{"compound": "TiPdGe", "space_group": "P-62m", "system": "Fe substituting for Pd (FePd), site fraction 1/9", "method": "HSE", "remark": "doubtful: it includes the strain energy of another functional's geometry", "ΔE_sub [eV]": 0.9}
{"compound": "MgCd6HgTe8", "space_group": "P1", "system": "neutral vacant Cd site (VCd) (site 2 of 6), 32-atom simulation cell", "method": "r²SCAN", "mean radial displacement of the defect's first coordination shell (positive outward) [Å]": -0.223, "largest displacement of a host atom [Å]": 0.273}